DFT results

r2SCAN+rVV10 gives cubic KMgF₃(100) on top of cubic Cu₃TaSe₄(100) a shortest interatomic distance across the interface of 1.91 Å.